Calculated properties

formula & symmetry & case & theory & remark & average volume per atom [A^3/atom] \\
\hline
As$_3$SSc$_4$ & Cmmm & - & HISS & - & 19.6 \\
Ge$_4$Pb$_3$S$_3$Se$_4$ & R3m & - & PBE0-1/3+SOC & doubtful: it relaxed to a cell whose proportions differ from the given one's by over 8% & 25.0 \\
BiIn$_2$O$_6$Sb & Pmn2$_1$ & - & DFT-PBEsol & - & 13.5 \\
In2AlBAs4 & Amm2 & at 1 GPa & r²SCAN+D3(BJ) & - & 22.4 \\
CCuNO & P6$_3$mc & - & MACE-MPA-0 (machine-learned potential) & - & 13.5 \\
BLiS$_2$ & I$\bar{4}$2d & - & PET-OMat-S+D3(BJ) (machine-learned potential) & - & 14.2 \\
Al$_2$B$_3$P$_4$Sb & R3m & - & DFT-PBEsol & - & 16.2 \\
FeOSe$_2$Y & C2/m & - & DFT (r2SCAN) & doubtful & 17.5 \\
ScSeF & C2/m & +0.75% biaxial strain in the (001) plane & rVV10 & - & 18.5 \\
S$_2$TeZn$_3$ & P3m1 & -1.5% biaxial strain in the (0001) plane & DFT-PBEsol & - & 21.5 \\
KBaYWO6 & F-43m & - & DFT-PBEsol & - & 14.3 \\
Cu$_2$O$_2$Sr & I4$_1$/amd & - & PET-OMAD-S (machine-learned potential) & - & 14.2 \\
Br$_4$K$_2$Pb & C2/m & - & DFT (LDA) & - & 32.4 \\
S$_4$SnZr & P2/m & - & r²SCAN+D3(BJ) & - & 23.0 \\
SrCd2Bi2 & P-3m1 & - & DFT-PBEsol & - & 31.6 \\
Mg5Se2Te3 & I-4m2 & -0.8% uniaxial strain along [001] & DFT (LDA) & - & 30.0 \\